Calculated properties

Calculations on cadmium gold aluminum telluride (Cd$_{2}$AuAlTe$_{4}$) in I-42m, No. 121 with r2SCAN+rVV10, averaged at 300 K yield a mean hole mass of 0.58 mₑ. With r2SCAN, averaged at 300 K, we obtain for barium strontium sulfide (BaSrS$_{2}$) in R-3m, No. 166 a mean hole mass of 0.99 mₑ. With r2SCAN, averaged at 300 K, we obtain for calcium tin iodide (CaSnI$_{4}$) in Pmm2, No. 25 a mean hole mass of 0.64 mₑ. Calculations on CaHfS3 in Pnma with r2SCAN+rVV10, averaged at 300 K yield a mean hole mass of 0.79 mₑ. With r2SCAN, averaged at 300 K, we obtain for beta-CuGaO$_{2}$ a mean hole mass of 15.23 mₑ. With r2SCAN+rVV10, averaged at 300 K, we obtain for rock-salt TlBr a mean hole mass of 0.42 mₑ. Experimentally, TlBr (cubic, Pm-3m) has a hole mass of 0.7 m_e (polaron). With r2SCAN+rVV10, averaged at 300 K, we obtain for cubic double perovskite Sr$_{2}$AlNbO$_{6}$ a mean hole mass of 1.76 mₑ. Calculations on CuSi$_{2}$P$_{3}$ in Cmc2$_{1}$, No. 36 with r2SCAN+rVV10, averaged at 300 K yield a mean hole mass of 0.68 mₑ. Calculations on SbAsO4 in P21/m with r2SCAN, averaged at 300 K yield a mean hole mass of 0.99 mₑ. With r2SCAN, averaged at 300 K, we obtain for lithium zirconium oxide (Li$_{8}$ZrO$_{6}$) in R-3, No. 148 a mean hole mass of 3.04 mₑ. Calculations on barium sulfide (BaS) in P6$_{3}$/mmc, No. 194 with r2SCAN, averaged at 300 K yield a mean hole mass of 0.91 mₑ. Calculations on half-Heusler TiRhSb with r2SCAN, averaged at 300 K yield a mean hole mass of 0.94 mₑ. Calculations on hafnium selenide (HfSe$_{2}$) in R-3m, No. 166 with r2SCAN+D4, averaged at 300 K yield a mean hole mass of 0.37 mₑ. With r2SCAN, averaged at 300 K, we obtain for lithium bismuth oxide (Li$_{11}$BiO$_{7}$) in C2/c, No. 15 a mean hole mass of 6.01 mₑ. With a calculation of effective masses (r2SCAN on HSE06's structure, without spin-orbit coupling), we obtain for wurtz-stannite Cu$_{2}$HgSiS$_{4}$ a mean hole mass of 1.21 mₑ, a density-of-states mass of the electrons of 0.22 mₑ, an electron mass in the lightest direction of 0.19 mₑ, an electron mass in the heaviest direction of 0.34 mₑ, an electrons' distance to the next band at their edge of 0.61 eV and a density-of-states mass of the holes of 1.48 mₑ. Calculations on Li3SnSb3Te7 in R3 with r2SCAN+rVV10, averaged at 300 K yield a mean hole mass of 0.23 mₑ.